Simulation summary

trigonal HfTa₂C₃ [P-3m1], (10-10) surface, 11.1 Å thick film; DFT-PBE; workfunction: 4.4 eV
monoclinic LuNbS₆ [Pm]; PBE+D3(BJ); formation energy per atom: -1.1 eV atom⁻¹
monoclinic SnGeS₂Se₂ [C2/m]; DFT (LDA); volume per atom: 22 Å3/atom
gray tin (tin); DFT-PBE; cell length a: 6.656 Å; density: 5.347 g cm⁻³; mean distance to the closest neighbouring atom: 2.882 Å; closest contact distance among atoms other than hydrogen: 2.882 Å [experiment: a = 6.491 Å (cubic (FCC lattice)), density 5.75 g/cm³ (gray tin)]
tetragonal CoAu [P4/mmm]; PET-OMat-S (machine-learned potential); formation energy per atom: 0.3 eV atom⁻¹
TaNbC2 [P-6m2], (11-20) surface, 7.4 Å film; WC; N(E) within ~0.2 eV of EF: 0.544 states/eV per atom
hexagonal InGaSe₂ [P6₃mc], sheet, 1 monolayer; PBE+D3(BJ); formation energy per atom: -0.4 eV atom⁻¹
face-centered cubic copper, (111) surface, 12.6 Å thick film; PW91 (remark: doubtful: it includes the strain energy of another functional's geometry); surface energy per unit area: 1.2 J m⁻² [experiment: Cu (fcc, Fm-3m): mean surface energy 1.7 J/m²]
Mg3Cu2Ag3 [C222]; DFT-PBEsol; average distance between Ag and its 12 nearest neighbours: 2.835 Å
tetragonal Mg₂SnSiN₄ [I-4]; DFT-HSE06; calculated largest spacing between adjacent energy levels near the Fermi level: 3.433 eV; calculated HOMO-LUMO gap: 3.433 eV
monoclinic Bi₂Sb₂As₃Br₃ [Cm], sheet, 1 monolayer; PBE+D3(BJ) (remark: doubtful); E_vac − E_CBM: 5.2 eV
monoclinic Sn₂GeSi [Cm]; r2SCAN+rVV10; N(E) within ~0.2 eV of EF: 0.342 states/eV per atom; average Fermi velocity: 9.833 10⁵ m/s
WS2 [P63/mmc], sheet, 1 layer; rev-vdW-DF2; hole effective mass (harmonic mean over directions): 0.416 m_0
orthorhombic SnGeN₂ [Ima2], (010) surface, 11.5 Å thick film; optB88-vdW; surface energy per unit area: 1.1 J m⁻²
L12 AuPd3 [Pm-3m], (111) surface, 11.3 Å film; DFT-PBEsol; workfunction: 5.4 eV
TaMoSe₄, sheet; r2SCAN+rVV10; N(E) within ~0.4 eV of EF: 0.497 states/eV per atom